- ErGaF<sub>6</sub> in Fm-3m: r2SCAN+rVV10 shear modulus 44 GPa, elastic modulus 115 GPa
- TiGe in Pnma: GGA-PBEsol shear modulus 80 GPa, elastic modulus 202 GPa